trigonal magnesium zinc oxide (MgZn₅O₆) (space group P31m, #157) / DFT (PBEsol) (remark: doubtful) / mean clamped-ion dielectric constant 4.652 / isotropic average of the lattice thermal conductivity tensor at room temperature 27.84 W m-1 K-1 / κL (⊥ c, 300 K) 26.76 W m-1 K-1 / lattice contribution to the c-axis thermal conductivity at room temperature 29.99 W m-1 K-1 / lattice thermal conductivity (κxx + κyy + κzz)/3 at room temperature with one isotope per element 30.13 W m-1 K-1 / orientationally averaged refractive index in the long-wavelength limit 2.157